HfTaSi2 (space group #123) by PET-OMat-S (machine-learned potential) (remark: without LO-TO splitting) → highest phonon wavenumber at q = 0 (without LO–TO splitting) 317 cm^-1
Mg2CoZn2Cd (space group C2/m) by r²SCAN (remark: without LO-TO splitting) → highest phonon wavenumber at q = 0 (without LO–TO splitting) 281 cm^-1